Simulation summary

Calculations on the (010) face of aluminium trifluoride (space group Cmcm) with r2SCAN yield a surface energy of 0.9 J/m2.
With r2SCAN, we obtain for Sr2CuAl7 (space group I4/mmm) a net magnetic moment of 0.0 μB/atom.
With r2SCAN, we obtain for Y2Zr3Ge4 (space group Pnma) a volume of 21 Å³/atom.
Calculations on the (111) surface of half-Heusler ZrNiSn (space group F-43m) (no spin) with r2SCAN yield a surface energy of 1.9 J/m2.
In experiments on Bi (R-3m), the smallest direct gap is 0.01 eV (semimetal, gap at L point, approximate). With HSE06 with spin-orbit coupling, we obtain for rhombohedral elemental bismuth (space group R-3m) a calculated band gap of 0.0 eV.
Calculations on Zn on Ga's site in CaGa2S4 (space group P21/c) with r2SCAN, against HSE06's band edges yield a defect's deepest level, from the nearer band edge of 0.93 eV, a defect's acceptor level, above the valence-band top of 0.93 eV, a defect's classical barrier to capture of 1.28 eV and a peak energy of the acceptor's emission of 1.90 eV.
Calculations on the (131) face of Pd4Si (space group Cmmm) with r2SCAN yield a work function of 5.0 eV.
Calculations on the (120) face of Hf3Sn (space group P42/n) with r2SCAN+rVV10 yield a surface energy of 1.9 J/m2.
With PBEsol, we obtain for the (010) face of Sr2CuGeSi2 (space group Fmmm) a surface energy of 1.1 J/m2.
Calculations on Y3Pd2Au3 (space group P4/mmm) with r2SCAN yield a net magnetic moment of 0.0 μB/atom.
With r2SCAN, we obtain for GaAsO4 (space group I-4) (no spin) a calculated least direct gap of 4.77 eV.
Calculations on TaRhP (space group Pnma) with r2SCAN yield a shear modulus of 82 GPa and a Young's modulus of 222 GPa.
Calculations on the (310) face of Hf3Be2B4 (space group C2/m) with r2SCAN yield a work function of 4.2 eV.
With r2SCAN, we obtain for the neutral point defect V(Ga) in SrPd6Ga4 (space group P-6m2) a change of the net moment by a vacancy of 0.00 μB.
Calculations on Li2Tl2GeTe4 (space group Ibam) with r2SCAN+rVV10 yield a net magnetic moment of 0.0 μB/atom.
With r2SCAN+U, we obtain for perovskite CdVO3 (space group Pnma) a shear modulus of 93 GPa and a Young's modulus of 242 GPa.
Calculations on the point defect Fe(Al) in wurtzite aluminium nitride with r2SCAN, against HSE06's band edges yield a defect's donor level, below the conduction-band bottom of 4.61 eV, a defect's acceptor level, above the valence-band top of 3.74 eV, a defect's deepest level, from the nearer band edge of 1.86 eV, a peak of the defect's emission of 3.12 eV and a defect's classical barrier to capture of 3.91 eV.
With r2SCAN+U, we obtain for CuAl2O4 (space group I41/amd) a calculated band gap of 1.6 eV.
Calculations on K3TaTe2Se2 (space group Pnma) with r2SCAN yield a formation energy of -1.2 eV/atom.
Calculations on Ba3Sc2O5Te (space group P4/mmm) with r2SCAN yield a formation energy of -3.2 eV/atom.
With the study of a defect (r2SCAN, against HSE06's band edges), we obtain for the point defect Cr(Si) in pyrite-type SiN2 a defect's formation energy in mid-gap, under the growth that favours it of -0.70 eV.
Calculations on the (100) surface of Y17Ir6SbO36 (space group P1) with r2SCAN (remark: may be polar) yield a surface energy of 1.4 J/m2.
Calculations on the (110) surface of CdSnGeAsP (space group P1) with r2SCAN+rVV10 yield a surface energy of 0.8 J/m2.
Calculations on the (212) face of UMoC2 (space group Pnma) with PBEsol yield a surface energy of 3.0 J/m2.
Calculations on InSi6Te8 (space group R-3) with r2SCAN+rVV10 yield a formation energy of 0.1 eV/atom.
Calculations on HfWRe (space group I4mm) with r2SCAN yield a volume of 17 Å³/atom.
Calculations on Sr16CuCr7Sb8O48 (space group I4/m) with r2SCAN+U yield a formation energy of -2.6 eV/atom.
Calculations on Sc3Ga5O12 (space group Ia-3d) with an optimally tuned hybrid with spin-orbit coupling yield a calculated band gap of 6.2 eV.
With r2SCAN, we obtain for the (10-1) face of YHf2N3 (space group C2/m) a work function of 1.7 eV.
With r2SCAN, we obtain for AlB2-type magnesium diboride (space group P6/mmm) an elongation of the equilibrium shape of 1, a flatness of the equilibrium shape of 1.13, a share of the equilibrium shape on its main form of face of 46 %, a mean surface energy of the equilibrium shape of 1.97 J/m², a formation energy of a 5 nm particle of -0.035 eV per atom and a sphericity of the equilibrium shape of 0.96.
Calculations on the (132) surface of Y3Au4Al7 (space group Immm) with r2SCAN yield a work function of 4.0 eV.
Calculations on the (100) face of Pr2InGe2 (space group P4/mbm) with r2SCAN yield a surface energy of 0.9 J/m2.